DFT results

| formula | system | theory | remark | Ta 4f7/2 relative binding energy (substrate line set to zero) [eV] |
|---|---|---|---|---|
| bare θ-TaN(0001), ending in Ta | surface Ta atom (bonded to H and 3 N, and to 2 C and S of the adsorbate; 0.1 Å above the adsorbate-free surface's top heavy atom) beside reacted EtSH (split into C2H5 (on Ta), S (on Ta) and H (on Ta)), adsorbed at a surface density of 1.12 × 10¹⁴ per cm² | RPBE ΔSCF on r2SCAN+rVV10 geometries | its lab check passed, but had no case like this; the surface is metastable, as it has a lower form; other products may be lower | -0.20 |